First-principles data

A neutral Zr monovacancy (V_Zr) (site 1 of 3) in monoclinic Zr3Nb4N7 in Cm (42-site supercell) was studied in r2SCAN, where its density of states within about 0.4 eV of the Fermi level equals 0.227 states/eV per atom.
Within PBEsol, a neutral Mg self-interstitial (Mg_i) in trigonal SrMgPt2Si2 in P-3m1 (54-site supercell) is found to have a density of states within about 0.4 eV of the Fermi level of 0.381 states/eV per atom.
hexagonal RbAmCO5 in P63/mmc was studied in r2SCAN (remark: doubtful), where its density of states within about 0.4 eV of the Fermi level equals 0.333 states/eV per atom and its spin polarisation near the Fermi level equals 100 %.
Within HSE06, monoclinic TiMoGe4 in C2/m is found to have a density of states within about 0.4 eV of the Fermi level of 0.289 states/eV per atom.
Hf substituting for Yb in YbH2O2Cl in P21/m (12.5% Hf) was studied in PBEsol, where its density of states within about 0.4 eV of the Fermi level equals 2.434 states/eV per atom.
Within r2SCAN+rVV10, a Mg dopant on a Mn site (Mg_Mn) in tetragonal MnIr3 in I4/mmm (1 out of 8) is found to have a density of states within about 0.4 eV of the Fermi level of 0.769 states/eV per atom, a spin polarisation near the Fermi level of 1.88 %, a net spin moment of the cell of 3.001 μB and a largest spin moment on one atom of 3.547 μB.
tetragonal TaFePt2 in P4/mmm was studied in r2SCAN, where its density of states within about 0.4 eV of the Fermi level equals 0.641 states/eV per atom, its spin polarisation near the Fermi level equals -0.06 % and its largest spin moment on one atom equals 2.268 μB.
An Ag dopant on a Cu site (Ag_Cu) in monoclinic Hf3Cu2Al7 in C2/m (1 out of 6) was studied in r2SCAN+rVV10, where its density of states within about 0.4 eV of the Fermi level equals 0.331 states/eV per atom.
Within HISS, orthorhombic MoAl3Cu2 in Imm2 is found to have a density of states within about 0.4 eV of the Fermi level of 0.222 states/eV per atom.
tetragonal Rh3Ni3Cu2Al8 in P4/mmm was studied in HSEsol, where its density of states within about 0.4 eV of the Fermi level equals 0.277 states/eV per atom.
Within N12, a neutral Pd vacancy (site 2 of 4) in Fe3Co2Pd4Ni3 in Pmm2 (48-atom cell) is found to have a density of states within about 0.4 eV of the Fermi level of 0.943 states/eV per atom, a spin polarisation near the Fermi level of -63.72 %, a net spin moment of the cell of 59.68 μB and a largest spin moment on one atom of 2.949 μB.
Within r2SCAN, Y2ScIrGa3Sn2 in Amm2 is found to have a density of states within about 0.4 eV of the Fermi level of 0.332 states/eV per atom, a shear modulus (Hill average) of 51.74 GPa, a Young's modulus (Hill average) of 129.0 GPa, a Poisson's ratio (Hill average) of 0.246, a longitudinal speed of sound in a polycrystal of 4.510 km/s and a transverse speed of sound in a polycrystal of 2.617 km/s.
Within HSE06, an As dopant on a P site (As_P) in triclinic Hf2NiP in P-1 (1 out of 8) is found to have a density of states within about 0.4 eV of the Fermi level of 0.421 states/eV per atom.
Within SOGGA, hexagonal Hf5NbN6 in P-6m2 is found to have a density of states within about 0.4 eV of the Fermi level of 0.265 states/eV per atom.
A Pt dopant on a Ge site (Pt_Ge) in cubic Fe3Ge in Fm-3m (1 out of 8) was studied in r2SCAN, where its density of states within about 0.4 eV of the Fermi level equals 0.762 states/eV per atom, its spin polarisation near the Fermi level equals -51.44 % and its largest spin moment on one atom equals 2.739 μB.
Within r2SCAN, monoclinic SrMg4In8 in C2/m is found to have a density of states within about 0.4 eV of the Fermi level of 0.391 states/eV per atom.
A neutral Co vacancy in SrLaCoH6 in F-43m (36-atom cell) was studied in r2SCAN-L, where its density of states within about 0.4 eV of the Fermi level equals 0.143 states/eV per atom, its spin polarisation near the Fermi level equals 64.25 % and its largest spin moment on one atom equals 1.007 μB.
A neutral Al vacancy in La3Ga3Al in P-1 (28-atom cell) was studied in r2SCAN, where its density of states within about 0.4 eV of the Fermi level equals 0.701 states/eV per atom.
An As dopant on a Si site (As_Si) in orthorhombic TiRuSi in Pnma (1 out of 8) was studied in r2SCAN, where its density of states within about 0.4 eV of the Fermi level equals 0.474 states/eV per atom.
Ta4Mo3Ir in Pmmm was studied in vdW-DF3-opt1, where its density of states within about 0.4 eV of the Fermi level equals 0.560 states/eV per atom.
rhombohedral Pt2Cu2Al in R-3m was studied in r2SCAN, where its density of states within about 0.4 eV of the Fermi level equals 0.550 states/eV per atom.
Within PBEsol, tetragonal LiZr3 in I4/mmm is found to have a density of states within about 0.4 eV of the Fermi level of 1.020 states/eV per atom.
Within r2SCAN+rVV10, a neutral Tc-on-Cl antisite (Tc_Cl) in orthorhombic TcF2Cl2 in Cmmm (30-site supercell) is found to have a density of states within about 0.4 eV of the Fermi level of 0.681 states/eV per atom.
Within HISS, a neutral O monovacancy (V_O) in orthorhombic HfZr2O in Pnna (32-site supercell) is found to have a density of states within about 0.4 eV of the Fermi level of 0.372 states/eV per atom.